Q: What does r2SCAN with HSE06 band edges give for a Pb$_{Ge}$ center in rutile GeO$_2$ (P4$_2$/mnm, no. 136) (using elemental reference phases for the atomic chemical potentials) (remark: not checked against measurements)?
A: The defect formation energy at mid-gap is 4.07 eV and the ground-state defect charge for E$_F$ − E$_V$ = E$_g$/2 is 0.00 e.

Q: What does HISS give for interstitial F in non-crystalline In-Ga oxide of metal ratio In:Ga = 2:1 (site of a threefold-coordinated fluoride anion at charge -1, F bound to Ga at 2.07 Å and In at 2.24 and 2.29 Å, E$_F$ at the bottom of the conduction band, with respect to ½F$_2$) (remark: a learned potential made the glass; not checked against measurements; one site in one model)?
A: The formation energy in charge state -1 is -2.49 eV.

Task: estimate the harmonic transition-state theory on r2SCAN+rVV10//rev-vdW-DF2 result for the reaction RuO3(OH)* → RuO3* + OH* on Ru(0001) (remark: the same calculation in rev-vdW-DF2 missed its lab check on barriers).
Answer: log10 of the forward rate constant in s⁻¹ at 200 °C 11.3, log10 of the forward rate constant in s⁻¹ at 300 °C 11.6, log10 of the forward rate constant in s⁻¹ at 400 °C 11.9 and log10 of the site-normalized backward rate constant in s⁻¹ at unit coverages, 300 °C 7.7

Q: What does LAK on r2SCAN geometries give for a Zn atom (neighbours O at 1.98, 2.02, 2.03 and 2.26 Å; H at 1.71 Å; nearest metal Zn at 3.05 Å; 1.71 Å from the defect) at an O vacancy holding two H (charge +1; as two H on metals; the missing O was bonded to 1 In and 3 Zn; nearest metals Zn at 1.7 Å, In at 1.9 Å, Zn at 2.2 Å, Zn at 2.7 Å and In at 3.2 Å) in amorphous indium-zinc oxide (1:2 In:Zn) (remark: a learned potential made the glass; the isotropic part lacks core polarization; this form is never the stable one in HSE06)?
A: The ⁶⁷Zn isotropic hyperfine parameter A$_{iso}$ is -11.7 MHz, the smallest-magnitude principal value of the ⁶⁷Zn hyperfine tensor is -0.8 MHz, the principal ⁶⁷Zn hyperfine coupling constant of intermediate magnitude is -14.4 MHz and the ⁶⁷Zn hyperfine coupling A$_{zz}$ (largest-magnitude principal value) is -20.0 MHz.

Q: What does PBEsol ΔSCF on r2SCAN geometries give for N on O's site in monoclinic HfO2 (P21/c) (charge -1, on the O site with 4 Hf at 2.14 to 2.25 Å, atom: Hf with 6 O at 2.06 to 2.26 Å and 1 N at 2.12 Å, 2.1 Å from the defect) (remark: such values missed their lab check, which had only other elements; the frozen core may make Hf's shifts 10 to 20% too large)?
A: The Hf 4f XPS chemical shift relative to the defect-free host is -0.59 eV.

Task: estimate the transition-state theory on optB88-vdW//r2SCAN+rVV10 result for tetrakis(dimethylamido)hafnium adsorbed on a full inhibitor layer of ethanol (bound by EtOH → C2H5O* + ½ H2; 5.9 per nm²), less one molecule per cell, on clean (110) surface of molybdenum (lateral cell area 1.54 nm², under 10 Pa of gas) (remark: not checked against measurements; the reference layer relaxed to a lower form; with estimated vibrations).
Answer: log10 of the equilibrium fractional coverage by the intact molecule at 250 °C, ignoring reactions -8.0

Task: estimate the LAK ΔSCF on r2SCAN geometries result for an In atom (with a share of the trapped electrons; neighbours O at 2.14, 2.14, 2.20 and 2.31 Å; nearest metal Ga at 2.78 Å; 1.9 Å from the defect) at an O vacancy (charge 0; the missing O was bonded to 1 In, 1 Ga and 1 Zn; nearest metals Ga at 1.5 Å, In at 1.9 Å, Zn at 2.2 Å, Ga at 3.3 Å and Ga at 3.4 Å) in amorphous InGaZnO4 of low density (4.75 g/cm³) (remark: not checked against measurements; a learned potential made the glass).
Answer: In 3d XPS binding energy shift vs. the mean over In atoms in the defect-free film -0.97 eV

Task: estimate the HSE result for Ge_In with added H near the a-HfO$_2$/a-In$_3$GaZn$_2$O$_8$ interface (3.3 Å into the a-In$_3$GaZn$_2$O$_8$ from interface 1) (remark: one site in one model).
Answer: net spin moment, q = +1 1 Bohr magnetons and largest Hirshfeld atomic magnetic moment, on Ge, in charge state +1 0.38 Bohr magnetons

Task: estimate the one-shot HSE06 on r2SCAN+rVV10 orbitals and geometries result for a freestanding (100)-oriented brookite (Pbca) TiO$_2$ film 6 cation layers thick (indexing cell 9.2 Å × 5.4 Å × 5.1 Å, O-to-NH substitution density of 1 per 28 Å² per side) (remark: not checked against measurements).
Answer: surface energy per unit area (mean of both faces, relative to the crystal and free NH3 and H2O at 0 K) 1.62 J/m² and total-energy change per substitution of NH for O on the bare film, with uptake of NH$_3$ and release of H$_2$O (negative when energetically favoured) 1.118 eV

Task: estimate the r2SCAN on r2SCAN+rVV10 geometries result for a C atom (in C7H11Ru; bonded to 3 H and C; one of 2 alike) of the adsorbed product of the step O-H* + Ru(EtCp)(dmpd) → O-Ru(dmpd)* + EtCpH (dmpd = 2,4-dimethylpentadienyl) on SiO$_2$(101) (α-cristobalite, single SiOH: 4.9 nm⁻²) (at a coverage of 0.61/nm²) (remark: the product may have lower forms).
Answer: Q$_{Bader}$ of C (ground state) 0.07 e, net Bader charge of the core-ionized carbon atom, core-hole charge included -1.10 e, number of electrons gained by the adsorbate on core-hole formation from Bader analysis, which overestimates the charge transfer 0.11 and range of initial-state C 1s core-level shifts among like atoms (max − min) 0.09 eV

Task: estimate the LC-ωPBE-D3(BJ)/SMD//B3LYP-D4 result for the aqueous oxidation of the Si-Si bond of Si(OSiH3)(SiH3)(OH)-SiH3 (a cluster model of silicon with oxygen) by HO2⁻ (3 further explicit waters, etchant at 1 mol/L, multistep oxidation) (remark: this method missed its lab check; the change with temperature is unreliable).
Answer: log10 k (Eyring, per bond, k in s⁻¹, 80 °C, 1 M etchant) 4.9

Task: estimate the ωB97M-V//r2SCAN+rVV10 result for the reaction H2(g) + Cl* → H* + HCl(g) (exchange with a surface group; the molecule's H atom bonds to the surface group's Cl atom, and the rest of the molecule stays on the surface) at a surface Ga atom on otherwise clean GaN(11-20) (a neighbouring N bears H, 1.14 nm² cell) (remark: not checked against measurements).
Answer: pre-reaction adsorption energy, negative when bound -0.21 eV, reaction energy from separated reactants to separated products 1.16 eV, reaction energy from separated reactants to adsorbed products, before desorption 0.57 eV and desorption energy of the gas-phase product 0.59 eV